First-principles data

one-shot HSE06 on r2SCAN+rVV10 orbitals and geometries run on a free-standing (101) film of 6 cation layers cut from tetragonal (P42/nmc) Hf0.5Zr0.5O2, indexed on a 3.6 × 3.6 × 5.2 Å cell, Hf and Zr in alternate planes, bare, doped with 1 Ca for Hf and 1 O vacancy per 45 Å² cell, dopants in the outermost cation layer (remark: the same calculation in r2SCAN+rVV10 missed its lab check; the doped film is only metastable; the doped film is only metastable with the dopants in the middle; includes a rearrangement of a face with the dopants in the middle) finished: E(Ca at site) − E(Ca at mid-film), negative if favorable = -1.431 eV per Ca